formula; case; method; remark; dopant or impurity segregation energy, bulk Cu substitutional site as zero (negative if trapped) [eV]
Mn at the Σ5 symmetric tilt grain boundary on the (310) plane with [001] tilt axis in fcc Cu; Cu-site substitution, d = 2.7 Å from the GB plane, GB area per solute 0.81 nm²; r2SCAN; this method missed its lab check; -0.03